DFT results

GaN–amorphous Ti0.8Mg0.2O1.8 interface / r2SCAN meta-GGA (remark: a learned potential made the glass) / dielectric layer mass density: 3.216 g/cm³ / optical permittivity of the dielectric: 4.229